DFT results

Within LC-ωPBE-D3(BJ)/SMD//B3LYP-D4 with no outer waters, the aqueous conversion of [Pb(C2H7NO)(H2O)4]²⁺ (distorted pentagonal pyramidal, singlet, ligand bound by 1 alcohol OH and 1 amine N, protonated at coordinated alcohol O) to [Pb(C2H7NO)(H2O)2]²⁺ (seesaw, singlet, ligand bound by 1 alcohol OH and 1 amine N, protonated at coordinated alcohol O) (balanced by liquid water; ligand, in any protonation state: ethanolamine) (remark: not checked against measurements) is found to have a ΔG⦵ at 25 °C of -13.9 kJ mol⁻¹.
Within r²SCAN+rVV10, the band of the Si-H stretch of SiH3 bonded to Si (3 modes per cell) at the reacting site after the step SiH4(g) → SiH3* + H* (at two bonded surface atoms (bare Si and bare Si)) on Si(110) surface with all other sites capped by H (cell area 1.3 nm²) (remark: not checked against measurements; this method's intensities are noisy on Si and Ge, and weak ones by twofold or more; the product may have lower forms) is found to have an IR band intensity per simulation cell (electric field along the surface normal) of 28 km/mol.